Simulation summary

Q: What does DD-PBE0 + transition-state theory with r2SCAN prefactors give for hydrogen interstitial (H_i) in amorphous In-Zn oxide with In:Zn = 2:1 (remark: a learned potential made the glass; the activation energy is too high, to judge by measurements)?
A: The standard deviation over samples of the activation energy of the defect's diffusivity (charge +1, 100 to 400 °C) is 0.23 eV.

Q: What does r2SCAN+rVV10 give for a shorted metal-ferroelectric-metal structure of Pca2_1 HfO2(111) with Ru(0001) as top and bottom electrodes (6 cation planes thick, hcp Ru strained to fit the film, abrupt single-domain model, polarization counted from cubic fluorite, with 1 O removed for each outermost cation at its top interface, polarized toward the top interface) (remark: not checked against measurements; includes any change in the interface's reconstruction)?
A: The energy change from the stoichiometric interface (relative to O2 at 0 K, uncorrected) is 4.46 eV per O removed.

Q: What does r2SCAN on HSE06 geometries give for oxygen-site fluorine neighboring an oxygen-on-nitrogen antisite defect in sinoite (Si2N2O) (charge +1, spin 1/2, about C1 symmetry, nucleus: O with 2 Si at 1.60 to 1.64 Å, 3.51 Å from the atom with the most spin) (remark: this charge is never the stable one)?
A: The quadrupole coupling eQVzz/h of ¹⁷O is -5.38 MHz and the net spin on the atom (in its Voronoi cell) is 0.019 electrons.

Task: estimate the RPBE result for diffusion of the pair of substitutional Al and a vacancy on Si sites in bulk C54 TiSi2 (remark: not checked against measurements).
Answer: migration barrier 0.71 eV

Q: What does RPBE on r2SCAN geometries give for B on Ti's site in amorphous Ti35Al15N50 (mean over sites) (remark: not checked against measurements; a learned potential made the glass)?
A: The substitution energy (against bulk B and bulk Ti) is 2.18 eV.

Q: What does r2SCAN-D4//ωB97X-D3(BJ) give for the gas-phase dissociative ionization e⁻ + ReO2(NMe2) → ReO2 + NMe2⁺ (rearranged) + 2 e⁻ (remark: not checked against measurements)?
A: The thermochemical threshold energy at 0 K is 10.33 eV.

Q: What does transition-state theory on rev-vdW-DF2//r2SCAN+rVV10 give for the reaction TiCl3* → TiCl2* + Cl* (further dissociation; following TiCl4 → TiCl3* + Cl*; the grafted Ti is bonded to three Al of the surface) on Al(111) clean surface (1.10 nm² supercell) (remark: not checked against measurements; a lower path may exist)?
A: The log10 of the rate constant of crossing the barrier in s⁻¹ (from the start of the path, 100 °C) is 5.7, the log10 of the rate constant of crossing the barrier in s⁻¹ (from the start of the path, 200 °C) is 7.2, the log10 of the rate constant of crossing the barrier in s⁻¹ (from the start of the path, 300 °C) is 8.1 and the log10 of the rate constant of crossing the barrier in s⁻¹ (from the start of the path, 400 °C) is 8.8.

Q: What does rev-vdW-DF2 give for a single Nb_Si defect in the first atomic layer of Co/Si-terminated CoSi2(110)?
A: The height of Nb above the clean surface's top atoms is 0.20 Å, the displacement of Nb from the lattice site is 0.25 Å, the distance from Nb to the nearest Co is 2.38 Å, the distance from Nb to the nearest Si is 2.66 Å, the Bader charge of Nb is 1.03 e and the largest displacement of a host atom is 0.12 Å.

Task: estimate the r²SCAN result for an In atom (bonded to 6 O; 2.89 Å from the defect) at interstitial H (charge +1; as a hydroxyl; nearest metals In at 2.8 Å, In at 2.9 Å, In at 2.9 Å, In at 3.0 Å and In at 3.0 Å) in amorphous In-Ga-Zn-O (In:Ga:Zn = 10:1:1) (remark: such values missed their lab check, which had only other elements; a learned potential made the glass; includes a lasting rearrangement of the glass).
Answer: quadrupole coupling C_Q of ¹¹⁵In 132 MHz and field-gradient asymmetry η 0.86

Task: estimate the r2SCAN with half a core hole result for an O atom (of a hydroxyl; neighbours In at 2.28 Å (which has 6 O), In at 2.41 Å (6 O), In at 2.48 Å (6 O); H at 0.965 Å; 0.97 Å from the defect) at interstitial H (charge +1; as a hydroxyl; nearest metals In at 2.7 Å, Zn at 2.7 Å, Zn at 2.8 Å, In at 2.8 Å and In at 2.9 Å) in amorphous In-Ga-Zn-O (In:Ga:Zn = 4:1:1) (remark: such values missed their lab check; a learned potential made the glass).
Answer: shift of the onset of the O K-edge absorption (relative to the same atom without the defect) 2.27 eV and shift of the centroid of the O K-edge absorption (relative to the same atom without the defect) 1.56 eV

Task: estimate the r2SCAN molecular dynamics result for one impact of a neutral 25 eV Ar atom on hydroxylated monoclinic HfO2(-111), with 2.3 terminal OH and 2.3 bridging OH per nm², after 3.1 exchanges per nm² of OH for Cl (incident along the normal, aimed at a point 0.1 Å from the highest Hf atom, on a line that passes 1.87 Å from O at the top and 0.10 Å from Hf 1.0 Å below the top, slab at 0 K, depths below the host's highest atom, negative above it) (remark: one trajectory, not a mean).
Answer: distance from the projectile to its nearest atom (at 1.2 fs) 3.66 Å, distance from the projectile to its nearest atom (at 7.1 fs) 3.16 Å, distance from the projectile to its nearest atom (at 13 fs) 2.74 Å, distance from the projectile to its nearest atom (at 18.9 fs) 2.41 Å, distance from the projectile to its nearest atom (at 25 fs) 2.06 Å and distance from the projectile to its nearest atom (at 32.8 fs) 1.58 Å

Q: What does transition-state theory on r2SCAN+rVV10 give for the reaction Si-O + HCl → Si-Cl + H-O of one molecule with one Si-O bond in amorphous phase of Si4O5N2 (single typical site: bond length 1.64 Å, Si under attack with 3 O and 1 N neighbors, departing O with 2 Si neighbors and a bond angle of 117°) (remark: not checked against measurements; a learned potential made the glass; may be several orders of magnitude too high; no tunnelling or back reaction)?
A: The log10 of the rate constant in s⁻¹ (once the molecule is beside the bond, 25 °C) is -2.9 and the log10 of the rate per bond in s⁻¹ (in equilibrium with the gas at 1 bar, 25 °C) is -25.9.

Task: estimate the HSE06 result for an O vacancy near the interface of orthorhombic HfO2(100) on amorphous Al2O3 (3.9 Å into the amorphous Al2O3 from interface 2, at a site bonded to 3 Al) (remark: one site in one model; shallow levels aren't counted; a nearby site is lower; a lower state of another sort isn't counted; includes a wider rearrangement of the stack; a lower structure may be missing).
Answer: stable charge with the Fermi level at the VBM of orthorhombic HfO2 2 e and stable charge with the Fermi level at the CBM of orthorhombic HfO2 0.00 e

Task: estimate the RPBE on r2SCAN geometries result for an Ge atom occupying an Ta site in amorphous Ir45Ta55 (avg. over sites) (remark: not checked against measurements; a learned potential made the glass; some hops end in hardly any well; only 2 sites gave a value; sites were chosen for an easy hop of the host's atom).
Answer: barrier to hop into a neighbouring Ta vacancy 0.27 eV

Task: estimate the RPBE//rev-vdW-DF2 result for the reaction Ru(acac)2(CO)2(g) + 3 [AlH(CH3)2]2(g) → RuAl6(s) + 2 CH3CCC(CH3)O(g) + 2 CO(g) + H2(g) + 10 CH3(g) + 2 CH4(g) + 2 H2O(g) (acac: acetylacetonate) (remark: this method missed its lab check, putting depositions too far uphill).
Answer: electronic reaction energy 19.43 eV, reaction free energy with each gas at 1 bar (200 °C) 8.01 eV, reaction free energy with each gas at 1 bar (300 °C) 5.85 eV and reaction free energy with each gas at 1 bar (400 °C) 3.72 eV

Task: estimate the harmonic transition-state theory on RPBE//rev-vdW-DF2 result for the surface reaction Al(acac)(CH3)(ads) → Al(CH3)(ads) + acac(ads) on RuAl(110) with Al/Ru termination (acac: acetylacetonate) (remark: DFT didn't follow the whole path).
Answer: log10 of the forward rate constant in s⁻¹ (200 °C) 7.1, log10 of the forward rate constant in s⁻¹ (300 °C) 8.3, log10 of the forward rate constant in s⁻¹ (400 °C) 9.2 and log10 of the backward rate constant in s⁻¹ (300 °C, per site at unit coverages) 10.0

Q: What does PBEsol on r2SCAN+rVV10 geometries give for a slab model of the orthorhombic Pca21 Hf0.5Zr0.5O2 (001) surface (free-standing, 6 cation layers) (polar axis along c, alternating Hf/Zr layers, uptake of 2 NH3 per 26 Å² on each face, face polarity labels taken from the as-cut slab) (remark: not checked against measurements; the film left that phase as it relaxed, and what it became depends on the search; sensitive to the arrangement of H)?
A: The vacuum level at the polarization's positive face minus that at its negative face is -0.01 eV.

Q: What does PBEsol + non-self-consistent spin-orbit coupling on rescaled r2SCAN geometries give for a free-standing (010) slab, 0.31 nm thick, of RhSi (Pnma) (conduction along [100] at 300 K, 2 atomic planes thick) (remark: not checked against measurements; very sensitive to the Fermi level)?
A: The ratio to the bulk's conductivity (at the same constant relaxation time) is 6.09.

Task: estimate the r2SCAN+rVV10 result for polar orthorhombic (Pca21) HfO2 with Sr on 6.25% of the cation sites and compensating vacancies on 3.12% of the O sites, with the dopants filling adjacent cation planes in turn, normal to the polar phase's c axis (stress-free, Hf30Sr2O62 cell, uniform polarization reversal with oxygen crossing the cation planes, through Pbcm) (remark: this method missed its lab check; real films switch at far lower fields).
Answer: intrinsic coercive field from the path's steepest slope (forward) 19.2 MV/cm and intrinsic coercive field from the path's steepest slope (backward) 19.2 MV/cm

Task: estimate the DD-r2SCAN result for silicon-site aluminum neighboring interstitial hydrogen in beta-Si3N4 (P6_3/m) (net spin moment: 0 μB for charge 0, 1 μB for charge -1, metastable defect configuration for charge -1) (remark: one charge is never the lowest (negative U); from an extrapolated curve; such values missed their lab check).
Answer: relaxation energy (charge -1, from the geometry of charge 0) 1.20 eV and Huang Rhys factor (charge -1, from the geometry of charge 0) 20

Q: What does HSE06 on r2SCAN geometries give for an O atom (of a hydroxyl; neighbours Ga at 1.98 Å (which has 6 O), In at 2.23 Å (7 O); H at 0.964 Å; 0.96 Å from the defect) at interstitial H (charge -1; as a hydroxyl; nearest metals Ga at 2.6 Å, In at 2.7 Å, Ga at 2.8 Å, Ga at 3.1 Å and Ga at 3.2 Å) in amorphous In-Ga-O with In:Ga = 1:5 (remark: such values missed their lab check; a learned potential made the glass; metals trap two of the electrons, and in HSE06 such forms are almost never as stable as charge +1; includes a lasting rearrangement of the glass)?
A: The quadrupole coupling C_Q of ¹⁷O is -7.33 MHz and the field-gradient asymmetry η is 0.71.

Q: What does ωB97M-V/SMD//B3LYP-D4 give for the first transition state in the aqueous cleavage of the Al-N bond of AlCl2(H2O)-NH2 (a cluster model of AlN) by HBr (3 further explicit waters, etchant at 1 mol/L, its parts already together, a path on which the metal first binds the new group; at this point: Al-Br forms)?
A: The Al-N Wiberg bond order (bond to the leaving group) is 0.39, the intrinsic atomic orbital charge on the central Al is 1.12 e, the intrinsic atomic orbital charge on the leaving N is -0.81 e and the Al-Br Wiberg bond order (forming bond) is 0.33.

Q: What does r²SCAN give for aluminum-site silicon neighboring aluminum-site zirconium in wurtzite AlN (P6_3mc) (charge 0, C1 symmetry, local vibrational mode: the only one, mainly a stretch of N-Si) (remark: may lie within the host's longitudinal optical band)?
A: The share of the mode's kinetic energy (on an N 1.70 Å from the defect's Si) is 0.66 and the share of the mode's kinetic energy (on the defect's Si) is 0.19.

Q: What does CCSD(T)//ωB97X-D3(BJ) give for the gas-phase ion-pair formation e⁻ + Si(OMe)2(OEt) → Si(OMe)(OEt)⁺ + OCH3⁻ + e⁻ (remark: not checked against measurements)?
A: The thermochemical threshold energy at 0 K is 9.79 eV.